GeVO4 (I41md), (100) surface / r2SCAN+U / adsorption energy of NH3 on a metal or metalloid ion -1.33 eV
ScVO<sub>3</sub> (Ibca, No. 73), (111) facet, on: cation / r2SCAN+U / adsorption energy of NH3 on a metal or metalloid ion -1.00 eV
magnesium dimolybdate (MgMo<sub>2</sub>O<sub>7</sub>) (P2<sub>1</sub>/c, No. 14), (001) facet, on: cation / r2SCAN+U / adsorption energy of NH3 on a metal or metalloid ion -0.88 eV
Ac<sub>6</sub>NpO<sub>12</sub> (R-3, No. 148), (0001) facet / r²SCAN / adsorption energy of NH3 on a metal or metalloid ion -0.63 eV